Computed values

r2SCAN+D3(BJ) run on Re3S3Se2Te (space group Cm) finished: energy of formation = -0.30 eV per atom